Computed values

Task: estimate the HSE06 on r²SCAN geometries result for an O atom (bonded to 2 Ga and 2 Zn; 3.73 Å from the defect) at interstitial H (charge -1; as a hydroxyl; nearest metals Zn at 2.5 Å, Zn at 2.6 Å, Ga at 2.9 Å, In at 3.4 Å and Ga at 3.5 Å) in amorphous In-Ga-Zn oxide (In:Ga:Zn = 1:1:2) (remark: such values missed their lab check; a learned potential made the glass; metals trap two of the electrons, and in HSE06 such forms are almost never as stable as charge +1).
Answer: ¹⁷O quadrupole coupling C_Q (eQV_zz/h) -2.01 MHz